DFT results

Crystal; Symmetry; Case; Method; Remark; Result
BaCa₂As₂; #164; p-type conduction; HSE06 with spin–orbit coupling; -; "thermopower S with 1e+18 carriers/cm³ at 300 K 555 μV/K; thermopower S with 1e+19 carriers/cm³ at 300 K 361 μV/K; thermopower S with 1e+20 carriers/cm³ at 300 K 195 μV/K; thermopower S with 1e+21 carriers/cm³ at 300 K 112 μV/K"
CaPtSbO₆; #163; -; r²SCAN; -; computed E_gap 0.00 eV
MgZn₂CrN₄; #31; -; r²SCAN; -; "high-frequency dielectric constant 7.69; ε_ion 7.49; optical index n 2.77; optical birefringence 0.160; sub-gap reflectivity R 0.221; electronic part of the polarisability (α_el) 15.2 Å³ per formula unit"
La2YInO6; P21/c; at 300 K; r²SCAN; -; "cutoff frequency for 50% of the phonon heat transport in 100 nm grains 63 cm⁻¹; cutoff frequency for 90% of the phonon heat transport in 100 nm grains 240 cm⁻¹"
HoNbO4; C2/c; at 300 K; r²SCAN; -; "wavenumber below which vibrational modes carry 50% of the heat current 69 cm⁻¹; wavenumber below which vibrational modes carry 90% of the heat current 296 cm⁻¹"
PtF₄; #43; electron transport; HSE06 with spin–orbit coupling; The electrons are so heavy that they may hop rather than move in bands, which the calculation assumes; "thermopower S with 1e+18 carriers/cm³ at 600 K -832 μV/K; thermopower S with 1e+19 carriers/cm³ at 600 K -634 μV/K; thermopower S with 1e+20 carriers/cm³ at 600 K -435 μV/K; thermopower S with 1e+21 carriers/cm³ at 600 K -234 μV/K"
BaYAgF6; P-31c; -; r²SCAN; without LO-TO splitting; highest-frequency Γ mode without LO–TO splitting 461 cm⁻¹
MgZn(SO₄)₂; #14; electron transport; r2SCAN with spin–orbit coupling; -; "thermopower S with 1e+18 carriers/cm³ at 900 K -563 μV/K; thermopower S with 1e+19 carriers/cm³ at 900 K -366 μV/K; thermopower S with 1e+20 carriers/cm³ at 900 K -180 μV/K"
Sr2SnO2S2; C2/m; at 600 K; r²SCAN; -; "lattice contribution to the thermal conductivity along a within one grain of size 100 nm 1.5 W/(m·K); κ_L ∥ b (within one 100 nm grain) 1.9 W/(m·K); c-axis κ_ph within one 100 nm crystallite 1.2 W/(m·K)"
τ-MnAl; -; at T = 600 K; r²SCAN; "metallic, and in good metals electrons carry most of the heat; by PBEsol, their part is 52 W/(m K) at 300 K; the lattice part leaves out scattering by electrons, so may be too high"; "lattice contribution to the thermal conductivity along a within one grain of size 100 nm 11 W/(m·K); κ_L ∥ b (within one 100 nm grain) 11 W/(m·K); c-axis κ_ph within one 100 nm crystallite 9.7 W/(m·K)"
chalcopyrite MgSiN₂; #122; -; r²SCAN; -; "1D u_rms(Mg) at 0 K 0.049 angstrom; 1D u_rms(Si) at 0 K 0.038 angstrom; 1D u_rms(N) at 0 K 0.049 angstrom"
FePdPt₂O₆; #65; -; r2SCAN+U and HSE06; -; ω_LO,max 728 cm⁻¹